Simulation summary

compound & symmetry & system & method & result \\
\hline
CaReO3 & C2/m & no spin & DFT (r2SCAN) & density 6.60 g/cm³; cohesive energy 5.98 eV/atom \\
W$_{2}$Zr$_{3}$N$_{3}$ & P4/nmm & - & DFT (r2SCAN) & energy of formation -1.4 eV/atom \\
ReTiSr$_{2}$O$_{6}$ & Fm$\bar{3}$m & - & DFT (r2SCAN) & volume 12 Å³/atom \\
IrP2O5 & C2/m & - & r2SCAN+rVV10 & computed band gap 1.6 eV \\